Simulation summary

Within r2SCAN+rVV10, the reaction O-Zr(NEtMe)3* + H2 → O-ZrH(NEtMe)2* + HNEtMe (co-reactant's ligand exchange; following O-H* + Zr(NEtMe)4 → O-Zr(NEtMe)3* + HNEtMe; the grafted Zr is bonded to one O and one OH of the surface) on hydroxylated α-cristobalite SiO₂(101) (single silanols, 4.9 OH/nm²) (1.63 nm² cell) is found to have a highest occupied level of the slab (before the step, relative to vacuum) of -4.76 eV, a lowest unoccupied level of the slab (before the step, relative to vacuum) of -1.18 eV and a change in the cell's outward dipole (at the transition state, from the surface before the step) of -0.09 e Å.
Within optB88-vdW//rev-vdW-DF2, CH₂NH₂* → CHNH₂* + H* on the Al-terminated Ni₂Al₃(101̄1) surface (remark: not checked against measurements) is found to have a reaction energy (each species adsorbed separately) of 0.32 eV.
the aqueous cleavage of the Si-Si bond of SiH(OSiH3)(SiH3)-SiH3 (a cluster model of silicon's native oxide) by HF with H3O⁺ (3 further explicit waters, etchant at 1 mol/L, its parts already together, direct path with no adduct) was studied in ωB97M-V/SMD//B3LYP-D4 (remark: this method missed its lab check), where its gas-phase electronic part of the Gibbs energy barrier at 25 °C equals 124.0 kJ/mol, its continuum solvation part of the Gibbs energy barrier at 25 °C equals -74.5 kJ/mol, its zero-point part of the Gibbs energy barrier at 25 °C equals 16.9 kJ/mol, its thermal enthalpy part of the Gibbs energy barrier at 25 °C equals -2.9 kJ/mol and its entropic (-TΔS) part of the Gibbs energy barrier at 25 °C equals 63.2 kJ/mol.
A C atom (in C5HF6O2; bonded to 3 F and C; one of 2 alike) of reacted hexafluoroacetylacetone (enol) (split into C5HF6O2 (on Ti) and H (on O)) on bare anatase TiO2(101) (coverage 0.86 per nm²) was studied in HSE06 ΔSCF on r2SCAN+rVV10 geometries (remark: not checked against measurements; other products may be lower), where its core-level C 1s binding-energy shift (relative to C bonded to 3 F and C in gaseous Hhfac, a mean over 2 such atoms) equals -1.27 eV.
Within LC-ωPBE-D3(BJ)/SMD//B3LYP-D4, the aqueous reaction in which ethaneperoxoic acid oxidizes SiH₂(OH)-H at its Si–H bond (3 further explicit waters, etchant at 1 mol/L, multistep oxidation) (remark: this method missed its lab check) is found to have a Gibbs energy of the reactant complex relative to the separated reactants (25 °C) of 17.0 kJ/mol, a Gibbs energy of the first transition state relative to the separated reactants (Si-O forms and 2 H transfers, 25 °C) of 64.4 kJ/mol, a Gibbs energy of the first intermediate relative to the separated reactants (adduct, 25 °C) of 65.3 kJ/mol, a Gibbs energy of the second intermediate relative to the separated reactants (adduct, 25 °C) of 34.1 kJ/mol, a Gibbs energy of the third transition state relative to the separated reactants (H-O forms, Si-H breaks, O-O breaks and 3 H transfers, 25 °C) of 114.8 kJ/mol and a Gibbs energy of the product complex relative to the separated reactants (25 °C) of -429.2 kJ/mol.
Within r2SCAN meta-GGA, Au substituted at the Pd position in non-crystalline Pd₈₀Si₂₀ (mean over sites) (remark: a learned potential made the glass) is found to have a Bader charge of Au of -0.36 e, a Bader volume of Au of 17.9 Å³, a magnetic moment of Au of 0 μB and a distance from Au to its nearest atom of 2.53 Å.
Within r2SCAN meta-GGA, an O atom (bonded to 2 In, 1 Ga and 1 Zn; 3.22 Å from the defect) at an O vacancy holding two H (charge +2; as one H on metal and a hydroxyl; the missing O was bonded to 3 In and 1 Zn; nearest metals In at 2.1 Å, In at 2.2 Å, Zn at 2.7 Å, In at 2.7 Å and Zn at 2.9 Å) in amorphous indium gallium zinc oxide with an atomic ratio of In:Ga:Zn = 3:1:1 (remark: such values missed their lab check; a learned potential made the glass) is found to have a quadrupole coupling C_Q of ¹⁷O of -2.09 MHz and a field-gradient asymmetry η of 0.79.
Within LAK on r2SCAN geometries, an O atom (bonded to 2 Ga and 1 Zn; 3.53 Å from the defect) at interstitial H (charge -1; as H on metal; nearest metals Ga at 1.6 Å, Ga at 2.3 Å, Ga at 2.8 Å, Ga at 2.9 Å and Zn at 3.0 Å) in amorphous ternary oxide containing gallium and zinc in a mole ratio of 5 to 1 (remark: such values missed their lab check; a learned potential made the glass; usually not the lowest form at this charge) is found to have a quadrupole coupling C_Q of ¹⁷O of 5.23 MHz.
TaSi2 (space group P6222) was studied in PBEsol on rescaled r2SCAN geometries (remark: not checked against measurements), where its bulk ballistic conductance per area at 300 K (along [0001]) equals 0.344 ×10¹⁵ S/m².
A Zn atom (neighbours O at 1.87, 1.94, 2.05 and 2.14 Å; nearest metal Ga at 2.91 Å; 2.15 Å from the defect) at an O vacancy with one H 3.1 Å away (charge 0; as H on metal; the missing O was bonded to 2 In and 2 Ga; the metals nearest to the vacant site are Zn at 2.2 Å, In at 2.2 Å, In at 2.3 Å, In at 2.5 Å and Ga at 3.6 Å) in amorphous indium gallium zinc oxide with an atomic ratio of In:Ga:Zn = 3:2:1 was studied in r2SCAN meta-GGA (remark: not checked against measurements; a learned potential made the glass; it may ionize in a larger cell; the isotropic part lacks core polarization; this form is never the stable one in HSE06), where its isotropic ⁶⁷Zn hyperfine coupling equals 16.7 MHz, its principal ⁶⁷Zn hyperfine value (smallest in size) equals 13.3 MHz, its principal ⁶⁷Zn hyperfine value (middle in size) equals 17.1 MHz and its principal ⁶⁷Zn hyperfine value (largest in size) equals 19.5 MHz.
An In atom (bonded to 5 O at 2.09 to 2.18 Å) in amorphous ternary oxide containing indium and zinc in a mole ratio of 2 to 1 (defect-free, quenched sample 5) was studied in HSE06 on r2SCAN geometries (remark: such values missed their lab check, which had only other elements; a learned potential made the glass), where its quadrupole coupling C_Q of ¹¹⁵In equals 164 MHz.
Within r2SCAN ΔSCF on r2SCAN+rVV10 geometries, an N atom (bonded to 2 C and Si, and to Hf of the surface) of intact adsorbed SiH3(NEt2) on am-HfO₂ with a surface OH concentration of 6.7 per nm² (coverage 0.84 per nm²) (remark: not checked against measurements; one small patch, and a learned potential made the glass) is found to have a core-level N 1s binding-energy shift (relative to N bonded to 2 C and Si in gaseous SiH3(NEt2)) of -0.43 eV, an initial-state part of the N 1s shift (relative to N bonded to 2 C and Si in gaseous SiH3(NEt2)) of 0.94 eV and a final-state (screening) part of the N 1s shift (relative to N bonded to 2 C and Si in gaseous SiH3(NEt2)) of -1.37 eV.
A Ta atom (bonded to 5 F, and to N of the surface) of intact adsorbed TaF5 on clean TiN(100) surface (coverage 0.86 per nm²) was studied in PBEsol ΔSCF on r2SCAN+rVV10 geometries (remark: not checked against measurements; less sure for a transition metal in a compound), where its core-level Ta 4f7/2 binding-energy shift (relative to Ta bonded to 5 F in gaseous TaF5, after adding the adsorbate-free surface's work function) equals -7.06 eV.
Within r2SCAN+rVV10, the reaction O-H* + O-SnCl3* → (O)2SnCl2* + HCl (later ligand exchange; following O-H* + SnCl4 → O-SnCl3* + HCl; the grafted Sn is bonded to one O and one OH of the surface) on hydroxylated rutile SnO₂ (110) surface with terminal and bridging OH densities of 4.7 and 4.7 nm⁻² respectively (1.29 nm² cell) (remark: sensitive to the slab's thickness) is found to have a H-Cl distance at the transition state (a bond that the reaction forms) of 1.41 Å, a O-H distance at the transition state (a bond that the reaction breaks) of 1.43 Å, a Sn-Cl distance at the transition state (a bond that the reaction breaks) of 2.93 Å and a lower bound on the transition state's imaginary frequency of 240 cm-1.
Within r2SCAN+rVV10, Cl-covered InP(110) at a coverage of 10.9 Cl atoms/nm², starting from the clean surface (1.47 nm² cell) (remark: a rebuilt layer, which a real surface needn't reach) is found to have a number of broken back bonds in the cell of 17.
An O atom (bonded to 1 In and 3 Ga; 2.36 Å from the defect) at an O vacancy (charge 0; the missing O was bonded to 1 In, 1 Ga and 2 Zn; nearest metals Zn at 1.7 Å, In at 1.7 Å, Zn at 1.8 Å, Ga at 2.4 Å and Ga at 3.6 Å) in amorphous indium gallium zinc oxide with an atomic ratio of In:Ga:Zn = 1:4:1 was studied in LAK on r2SCAN geometries (remark: such values missed their lab check; a learned potential made the glass), where its quadrupole coupling C_Q of ¹⁷O equals 3.81 MHz.
the reaction Hf(CH3)2Cp2* → Hf(cyclo[CCHCHCHCH])(CH3)2(Cp)* + H* on Hf/N-terminated HfN(100) was studied in r2SCAN+rVV10//rev-vdW-DF2 (remark: the same calculation in rev-vdW-DF2 missed its lab check; the saddle has no imaginary mode on a rigid slab), where its energy of the transition state relative to the gas-phase reactant equals -0.87 eV.
Within PBEsol ΔSCF on HSE06 geometries, a Ga atom (bonded to 4 O at 1.83 to 1.94 Å; 2.8 Å from the defect's centre; 4.4 Å into the amorphous InGaZn4O7 from the interface) at an O vacancy (charge +2; 2.7 Å into the amorphous InGaZn4O7 from the interface) in a stack of a-HfO₂ on a-InGaZn₄O₇ (remark: atoms' shifts narrowly missed their lab check; one small model of the interface; includes a wider rearrangement of the stack) is found to have a core-level Ga 2p binding-energy shift (relative to the mean line inside the amorphous InGaZn4O7 without the defect) of 0.15 eV, an initial-state part of the Ga 2p shift (relative to the mean line inside the amorphous InGaZn4O7 without the defect) of 0.23 eV and a final-state (screening) part of the Ga 2p shift (relative to the mean line inside the amorphous InGaZn4O7 without the defect) of -0.08 eV.
A Ti substitutional in cubic diamond (C) (charge +1, spin 1/2, about C1 symmetry, nucleus: C with 3 C at 1.46 to 1.53 Å and 1 Ti at 1.81 Å, 1.81 Å from the atom with the most spin, the higher in isotropic coupling's size of 2 such) was studied in HSE06 hybrid DFT, where its principal ¹³C hyperfine value (smallest in size) equals -1.56 MHz, its principal ¹³C hyperfine value (middle in size) equals -2.02 MHz, its principal ¹³C hyperfine value (largest in size) equals 75.4 MHz and its core-polarization part of the isotropic ¹³C hyperfine coupling equals -29.5 MHz.
Within HSE06 hybrid DFT, Hf₀.₅Zr₀.₅O₂:Li (Pca2₁, 6.25% cation-site substitution, 4.69% of O sites vacant for charge balance) (stress-free, one quasi-random Hf15Zr15Li2O61 cell) (remark: not checked against measurements; the polar phase is strongly distorted) is found to have a calculated band gap (counting any defect levels) of 5.57 eV.
Within r2SCAN meta-GGA, an In atom (bonded to 5 O; 3.80 Å from the defect) at an O vacancy holding one H (charge -1; as H on metal; the missing O was bonded to 2 In and 1 Ga; nearest metals In at 2.0 Å, In at 2.1 Å, Ga at 2.1 Å, Zn at 2.7 Å and Zn at 3.2 Å) in amorphous In-Ga-Zn oxide (In:Ga:Zn = 2:1:1) (remark: not checked against measurements; a learned potential made the glass; it may ionize in a larger cell; metals trap two of the electrons, and in HSE06 such forms are almost never as stable as charge +1; without the cell's charged background, about 0.2 eV higher per unit of positive charge; with the core hole its sign may differ) is found to have an initial-state In 1s binding-energy shift (relative to its element's mean in the defect-free film) of 0.36 eV and an initial-state In 1s binding-energy shift (relative to the same atom without the defect) of 0.26 eV.
Within ωB97M-V/C-PCM//B3LYP-D4, the aqueous cleavage of the Si-O bond of SiF3-OSiH3 (a cluster model of SiO2) by acid hydrolysis with H3O⁺ (1 further explicit water, etchant at 1 mol/L, associative path) (remark: this method missed its lab check; the change with temperature is unreliable; with so few waters the barrier may be far off) is found to have a log10 of the Eyring rate per bond in s⁻¹ (80 °C, 1 mol/L of etchant) of -4.5 and a log10 of the Eyring rate per bond in s⁻¹ (160 °C, 1 mol/L of etchant) of -3.0.
Within HSE06 ΔSCF, a Ga atom (bonded to 2 N at 1.89 to 1.94 Å and 1 Ga at 2.46 Å; 2.8 Å from the defect's centre; 1.9 Å into the GaN from the interface) at an N vacancy with added 2 H (charge +3; 0.3 Å into the amorphous SiO2 from the interface) in a stack of SiO2 on GaN(1-100) (remark: atoms' shifts narrowly missed their lab check; one small model of the interface; atoms move off their sites; the passivant doesn't stay bonded at the defect; a lower structure may be missing) is found to have a core-level Ga 2p binding-energy shift (relative to the mean line inside the GaN without the defect) of 1.66 eV.
One Ar atom in glassy HfAl₂O₅ (at one cell's bottleneck, centred 1.09 Å from the nearest atom of the undisturbed glass, closest contact Ar to O 2.43 Å) was studied in r2SCAN+rVV10 (remark: not checked against measurements; a learned potential made the glass; bonds of the glass change; one of the path's saddles is unconfirmed, so the barrier may be too low), where its barrier to permeation (highest point of the easiest path through the glass, relative to the free gas) equals 5.52 eV, its barrier to diffusion (highest point of the easiest path through the glass, relative to the lowest site) equals 3.69 eV and its zero-point correction to the barrier to permeation equals 0.03 eV.
HF on the (100) surface of iridium was studied in rev-vdW-DF2, where its zero-point energy change on adsorption equals 0 eV, its net Bader charge on the adsorbate equals -0.07 e, its work function change on adsorption (one adsorbate per 1.19 nm²) equals 0.49 eV and its highest harmonic wavenumber of the adsorbate equals 3615 cm-1.
The 36 Zn atoms in amorphous indium gallium zinc oxide with an atomic ratio of In:Ga:Zn = 2:1:3 (defect-free, quenched sample 6) was studied in HSE06 on r2SCAN geometries (remark: such values missed their lab check; a learned potential made the glass), where its mean size of the quadrupole coupling C_Q of ⁶⁷Zn (over all) equals 21.8 MHz, its mean size of the quadrupole coupling C_Q of ⁶⁷Zn (over the 26 bonded to 4 O) equals 22.6 MHz and its mean size of the quadrupole coupling C_Q of ⁶⁷Zn (over the 10 bonded to 5 O) equals 19.8 MHz.
Hf on Al's site next to Sr on La's site in rhombohedral LaAlO3 (space group R-3c) (in its lowest form at each charge) was studied in HSEsol (remark: rough, as the host's stress is far from linear; the supercell may bias an open shell's anisotropy; not checked against measurements), where its lowest principal value of the elastic dipole (positive if it expands the crystal) (charge +2, Fermi level at the valence band top) equals 16.9 eV, its middle principal value of the elastic dipole (positive if it expands the crystal) (charge +2, Fermi level at the valence band top) equals 21.7 eV and its highest principal value of the elastic dipole (positive if it expands the crystal) (charge +2, Fermi level at the valence band top) equals 28.9 eV.
The etch step (*N)3SiF + CF4(g) → (*N)2SiF2 + *N(CF3) (CF4 breaking the Si-N back bond) on non-crystalline Si₃N₄ with areal densities of 4.3 fluorine atoms/nm² and 4.3 NH groups/nm² (at the Si that starts bonded to F at 1.58, N at 1.73, N at 1.77 and N at 1.80 Å, whose 1.73 Å bond breaks, 1.16 nm² cell) was studied in r2SCAN+rVV10 (remark: one patch of a glass that a learned potential made; one site of one small amorphous model; the surface is metastable, as it has a lower form), where its zero-point correction to the adsorption energy before reaction equals 0.01 eV.
N diffusion into the Si-terminated hexagonal MoSi₂(101̄1) surface (the most weakly bound atom of an adsorbed layer of 5.6 N atoms/nm² (4 per cell), with the others left on the surface, from its most stable site on the surface to that up to 2.15 Å deep) was studied in BEEF-vdW on rescaled rev-vdW-DF2 geometries (remark: not checked against measurements; the layer reconstructs the surface, and other reconstructions may be lower; metastable, as a structure with another adatom moved lies lower; a whole plane shifted sideways, so it may depend on the slab's size; a lower route may have been missed; the saddle leads to a state with another adatom moved), where its overall barrier (without zero-point energy) equals 1.14 eV.
An In atom (bonded to 5 O; 3.40 Å from the defect) at interstitial H (charge -1; as H on metal; nearest metals Zn at 1.6 Å, Zn at 1.8 Å, Zn at 2.5 Å, In at 2.9 Å and Zn at 3.3 Å) in amorphous ternary oxide containing indium and zinc in a mole ratio of 1 to 2 was studied in r2SCAN meta-GGA (remark: such values missed their lab check, which had only other elements; a learned potential made the glass; usually not the lowest form at this charge), where its quadrupole coupling C_Q of ¹¹⁵In equals 115 MHz and its field-gradient asymmetry η equals 0.38.
An O atom (bonded to 1 In and 2 Ga; to 1 In and 3 Ga without the defect; 2.60 Å from the defect) at an O vacancy holding one H (charge -1; as H on metal; the missing O was bonded to 1 In, 2 Ga and 1 Zn; nearest metals Zn at 1.6 Å, Ga at 2.0 Å, Ga at 2.1 Å, In at 2.5 Å and Ga at 2.9 Å) in amorphous indium gallium zinc oxide with an atomic ratio of In:Ga:Zn = 2:3:1 was studied in HSE06 on r2SCAN geometries (remark: such values missed their lab check; a learned potential made the glass; it may ionize in a larger cell; metals trap two of the electrons, and in HSE06 such forms are almost never as stable as charge +1), where its quadrupole coupling C_Q of ¹⁷O equals -5.10 MHz.
diffusion of the pair of substitutional Sb and a vacancy on Si sites along the coincidence interface of C54 TiSi2(001) with Si-terminated 3C-SiC(111) (matched at 3:7 surface cells, rotated by 10.7°, SiC strained by 1.6% and 1%, with a the shortest axis and c the longest) was studied in RPBE (remark: the same calculation in r2SCAN missed its lab check; an idealized interface), where its migration barrier (along [110]) equals 1.78 eV, its migration barrier (in the plane, perpendicular to [110]) equals 1.78 eV, its migration barrier in the easiest direction minus the bulk's equals 0.87 eV and its migration barrier in the easiest direction minus the bulk's, plus the segregation energy equals -1.02 eV.